free-standing HfO₂ slab (parent phase: tetragonal P42/nmc, orientation: (101), cation layers: 6), indexed on a 3.6 × 3.6 × 5.2 Å cell, bare, doped with 2 N for O and 1 O vacancy per 45 Å² cell, dopants in the second cation layer by r2SCAN+rVV10 (remark: not checked against measurements; the doped film is only metastable) => mean number of cations bound to N 4, average N bond length 2.170 angstrom, average Bader charge of N -1.71 e, N–N nearest-neighbour separation 3.38 angstrom, smallest separation between nitrogen and a vacant oxygen site 2.32 angstrom, mean change in the vectors of bonds distant from the dopant sites 0.01 angstrom
polar o-phase (Pca21) Hf₀.₅Zr₀.₅O₂ (100) film with 6 layers of metal ions and vacuum on both sides, polar axis c, Hf and Zr in alternate planes, 1×2 cell, bare, doped with 2 N for O and 1 O vacancy per 51 Å² cell, dopants in the outermost cation layer at the face with the lower vacuum level before doping by r2SCAN+rVV10 (remark: not checked against measurements; the doped film is only metastable) => mean number of cations bound to N 4, average N bond length 2.145 angstrom, average Bader charge of N -1.67 e, N–N nearest-neighbour separation 4.85 angstrom, smallest separation between nitrogen and a vacant oxygen site 3.95 angstrom, mean change in the vectors of bonds distant from the dopant sites 0.16 angstrom